First-principles data

Within r2SCAN meta-GGA, orthorhombic CuZnPtO4 [Imma] (at T = 300 K) is found to have a frequency below which heat is carried in 100 nm grains (50%) of 88 cm-1 and a frequency below which heat is carried in 100 nm grains (90%) of 231 cm-1.